DFT (r2SCAN) run on monoclinic Ni₂PdZn₈ (C2/m, #12) finished: real part of the dielectric function at 633 nm = -4.3, imaginary part of the relative permittivity at 633 nm = 17
DFT (r2SCAN) run on orthorhombic Ag₃SnF₈ (C222, #21) finished: plasma frequency ω_p = 0.58 eV, square root of the mean-square Fermi velocity = 0.73 ×10⁵ m/s, ρλ = 143 ×10⁻¹⁶ Ω m², minimum plasma energy ħω_p = 0.19 eV, highest plasma frequency ω_p in any direction = 0.78 eV, figure of merit ρλ along the optimal transport axis = 88.2 ×10⁻¹⁶ Ω m²
DFT (r2SCAN) run on orthorhombic InGeF₅ (Immm, #71) finished: theoretical derivative of the band gap with respect to ln V = 4.35 eV, theoretical dE_g^dir/d ln V = 1.37 eV
hybrid DFT (HSE06) run on rhombohedral Li₄BaAs₂ (R-3m, #166) finished: theoretical min. direct gap = 1.79 eV, theoretical band gap including spin-orbit coupling = 1.15 eV
r²SCAN+U run on Rb2VO3 (Cmcm) finished: magnetization M = 0.17 μB per atom
DFT (r2SCAN) run on tetragonal LaCu₂Al₂ (I4/mmm, #139) finished: shear modulus μ = 41.4 GPa, Young's modulus E = 108 GPa, Poisson's coefficient ν = 0.30, density = 5.70 g/cm3, bulk modulus = 89.8 GPa, elastic anisotropy (universal index) = 0.85
DFT (r2SCAN) run on monoclinic Cr₅SnS₈ (Cm, #8) finished: DOS(E_F) = 0.18 per eV per atom
DFT (r2SCAN) run on BiO2 (Pmc21) finished: n-type DOS effective mass = 1.7 m0, effective density of states in the conduction band at room temperature = 5.5e+19 cm⁻³, energy separation to the next conduction band = 0.04 eV, m_h* = 3.6 m0, density of states effective mass of holes = 4.1 m0, VB effective density of states at room temperature = 2.1e+20 cm⁻³
DFT (r2SCAN) run on HfTi5C4 (C2/m) finished: C44 = 87.1 GPa, C55 = 90.5 GPa, C66 = 134 GPa, C15 = -4.1 GPa, C25 = -4.5 GPa, C35 = -22.4 GPa
DFT (r2SCAN) run on tetragonal MgHf₄Ir₅ (P4/mmm, #123) finished: λ at the reflectance dip = 510 nm, R_min at the reflectivity dip = 38 %
DFT (r2SCAN) run on cubic CuNi₂S₄ (Fd-3m, #227) finished: C11 = 149 GPa, C12 = 91.0 GPa, C44 = 53.1 GPa
DFT (r2SCAN) run on CaPd2Pt (R-3m) finished: DOS(E_F) = 0.71 per eV per atom